When Hf₃Ni₂Sb₃Tc in P3m1 is calculated with r²SCAN, the formation energy per atom is -0.6 eV atom⁻¹.
We ran r²SCAN on As₂BeSi₂ in I4₁/amd and found that its formation energy per atom is -0.2 eV atom⁻¹.
We ran r²SCAN+rVV10 on niobium trisulfide in P2₁/m and found that its formation energy per atom is -0.9 eV atom⁻¹.
We ran r²SCAN on AcAl₂Ir₃ in P6/mmm and found that its formation energy per atom is -0.9 eV atom⁻¹.